Crystal & System & Functional & Remark & Result \\
\hline
the reaction RuOF4* + Si(CH3)3* → RuOF3* + SiF(CH3)3* on Ru(0001) & - & harmonic transition-state theory on optB88-vdW//rev-vdW-DF2 & the same calculation in rev-vdW-DF2 missed its lab check on barriers; no saddle, as the path falls straight to the products; further bonds break past the saddle & log₁₀(k$_1$/s⁻¹), forward step, per site with θ = 1 for each adsorbed reactant, T = 200 °C 11.1; log₁₀(k$_1$/s⁻¹), forward step, per site with θ = 1 for each adsorbed reactant, T = 300 °C 11.4; log₁₀(k$_1$/s⁻¹), forward step, per site with θ = 1 for each adsorbed reactant, T = 400 °C 11.7; log10 k$_b$ (s⁻¹ per site, unit coverages) at 300 °C 1.7 \\
loss of one F atom from adsorbed SiH$_2$F$_2$ to the Ir(211) surface, leaving SiH$_2$F* and F* & - & harmonic transition-state theory on optB88-vdW//rev-vdW-DF2 & the same calculation in rev-vdW-DF2 missed its lab check on barriers; it probably has a faster way to split & log10 k$_{fwd}$ (s⁻¹) at 200 °C 4.5; log10 k$_{fwd}$ (s⁻¹) at 300 °C 5.7; log10 k$_{fwd}$ (s⁻¹) at 400 °C 6.6; log10 of the reactive sticking probability at 300 °C -6.3 \\
Mo(CH$_2$CHCH$_2$)(CO)$_2$* fragmentation step giving Mo(CH$_2$CHCH$_2$)(CO)* + CO* on an Mo(321) slab & - & harmonic transition-state theory on r²SCAN+rVV10//rev-vdW-DF2 & the same calculation in rev-vdW-DF2 missed its lab check on barriers; the saddle has no imaginary mode on a rigid slab & log10 k$_{fwd}$ (s⁻¹) at 200 °C 7.2; log10 k$_{fwd}$ (s⁻¹) at 300 °C 8.2; log10 k$_{fwd}$ (s⁻¹) at 400 °C 8.8; log10 k$_b$ (s⁻¹ per site, unit coverages) at 300 °C 7.3 \\
CH$_3$CH$_2$OH* → CH$_3$CHOH* + H* on Rh(111) precovered with 6.0 Cl/nm² & surface cell area 1.01 nm² & harmonic transition-state theory on rev-vdW-DF2 & this method missed its lab check on clean surfaces' barriers & log10 k$_{fwd}$ (s⁻¹) at 200 °C 5.2; log10 k$_{fwd}$ (s⁻¹) at 300 °C 6.4; log10 k$_{fwd}$ (s⁻¹) at 400 °C 7.2; log10 k$_b$ (s⁻¹ per site, unit coverages) at 300 °C 8.9 \\